## Ti6WAl5 in No. 65
r2SCAN results
permittivity at 633 nm (ε1): 0.75
permittivity at 633 nm (ε2): 24

## Cu3(SeO3)2Br2 in C2/m
HSE06 results
sizes of the largest moments within atomic spheres (Cu): 0.72 μB

## YAg2Al2 in No. 139
r2SCAN results
nearest neighbours (Ag–Al): 2.59 Å
nearest neighbours (Y–Ag): 3.24 Å

## BaCuP in No. 194
r2SCAN results
field gradient Vzz (Cu): 13.0 ×10²¹ V/m²
field gradient's asymmetry (Cu): 0.00
quadrupole coupling size (Cu): 69.4 MHz
highest NQR line (Cu): 34.7 MHz
field gradient Vzz (P): -2.60 ×10²¹ V/m²
field gradient's asymmetry (P): 0.00

## Mg3ZnIn3 in Cmmm
r2SCAN results
volume: 22.2 Å³ per atom

## AgH4F5 in No. 88
r2SCAN results
distance to the next valence band: 0.00 eV

## Sc2TiNiCu2Al3 in No. 38
r2SCAN results
elastic constant (C44): 69.4 GPa
elastic constant (C55): 94.7 GPa
elastic constant (C66): 107 GPa

## La2HfO5 in No. 15
HSE06 results
calculated least direct gap: 4.90 eV
calculated band gap with spin-orbit coupling: 4.85 eV
calculated least direct gap with spin-orbit coupling: 4.88 eV

## Sr2CuAl in No. 38
r2SCAN results
reflectance (450 nm): 56 %
reflectance (550 nm): 53 %
reflectance (633 nm): 58 %
reflectance (650 nm): 61 %

## HfCu2Ag in Fm-3m
r2SCAN results
interband ε2 (3 eV): 12
interband ε2 (5 eV): 8.3

## Na2InSbSe4 in No. 10
r2SCAN+rVV10 results
distance to the next valence band: 1.06 eV

## Cd3O2S in No. 9
r2SCAN results
electron mass (at 16° from c): 0.094 m_e
electron mass (at 16° from the normal to the bc plane): 0.11 m_e
electron mass (along b): 0.11 m_e

## FrLi2Cl3 in Pbcn
r2SCAN+rVV10 results
mean Bader charge (Fr): 0.87 e
mean Bader charge (Li): 0.90 e
mean Bader charge (Cl): -0.89 e

## HfMoCr in No. 74
r2SCAN results
log moment slope with log volume: 4.44
hydrostatic bulk modulus: 150 GPa

## Y4RuZn3 in Pmmm
r2SCAN results
remark: metallic, and in good metals electrons carry most of the heat
bulk over shear modulus: 1.98
longitudinal sound speed: 4.46 km/s
transverse sound speed: 2.45 km/s
mean sound speed: 2.74 km/s
Debye temperature: 291 K
minimum lattice thermal conductivity: 0.67 W/(m K)

## Pr2Pd2Pb in P4/mbm
r2SCAN results
electrons per atom (filled shells, Pr 5d): 2.1
band centre from the Fermi level (filled shells, Pr 5d): -2.37 eV
electrons per atom (filled shells, Pd 4d): 9.3
band centre from the Fermi level (filled shells, Pd 4d): -3.23 eV
electrons per atom (filled shells, Pb 6s): 1.6
band centre from the Fermi level (filled shells, Pb 6s): -8.82 eV